[LDA] ScTiNi₄Al₂ (P4/mmm), In incorporated on the Al sublattice (In_{Al}) (14-fold site), 1 in 8 (remark: doubtful: it includes the strain energy of another functional's geometry): substitution energy = 0.62 eV
[PBEsol] MgZrRhCu (F4̄3m): density of states within about 0.4 eV of the Fermi level = 0.715 states/eV per atom
[r2SCAN] Ca₆ZrSe₈ (I4/mmm), Br incorporated on the Se sublattice (Br_{Se}) (6-fold site), 1 in 16: lattice constant a = 8.320 Å, lattice constant c = 11.77 Å, mean distance from the doped site to its 6 nearest neighbours = 3.038 Å, change in volume per atom = -0.289 %
[r2SCAN] In2AlP3 (Pm), Zn substituting for Al (site 2 of 2), 1 in 4: substitution energy = 1.56 eV
[HISS] NiGaSn (F4̄3m), neutral interstitial Sn (Snᵢ), 24-atom cell: density of states within about 0.4 eV of the Fermi level = 0.251 states/eV per atom
[PBEsol] Ca3NiGa3 (P-1), Sc substituting for Ca (next to 6 Ga and 2 Ni), 1 in 12 (remark: doubtful: it relaxed to a cell whose proportions differ from the given one's by over 8%): density of states within about 0.4 eV of the Fermi level = 0.575 states/eV per atom
[PBEsol] Be₄SeO₇ (R3): mean electron effective mass = 1.94 electron masses
[LDA] Ru5CoAl6 (P4/mmm), neutral Ru vacancy (site 1 of 3), 24-atom cell, from the pure elements (remark: doubtful: it includes the strain energy of another functional's geometry): formation energy = 1.39 eV
[PBEsol] Mg2AgGaSe4 (I-42m), (100) surface, 11.9 Å film: electron affinity = 4.86 eV
[PBEsol+SOC] CeTeCl, (001) thin film, about 8 Å thick: computed band gap = 0.00 eV
[LDA] Hf₅Ga (Cmmm), (010) slab, 13.1 Å film (remark: doubtful: it includes the strain energy of another functional's geometry): surface energy = 2.17 J/m²
[HISS] Cr₂Ir₃B₅ (Imm2), neutral Ir on the Cr site (Ir_{Cr}), 50-atom cell: density of states within about 0.4 eV of the Fermi level = 0.275 states/eV per atom
[PBEsol] Rh₃PtAl₄ (P4/mmm), neutral Pt-site vacancy (V_{Pt}), 32-atom cell, from the pure elements: formation energy = 1.66 eV
[PET-OMat-S (machine-learned potential)] ordered In₀.₂Al₀.₈N (I4/m): volume = 9.4 Å³ per atom
[r2SCAN] SrMg₂Sn₂ (Cmme), Pb incorporated on the Sn sublattice (Pb_{Sn}) (4-fold site), 1 in 12: density of states within about 0.4 eV of the Fermi level = 0.190 states/eV per atom
[PBEsol] MgMnRhPt, (110) thin film, about 9 Å thick, with Zn for the outermost Mg: work function = 4.76 eV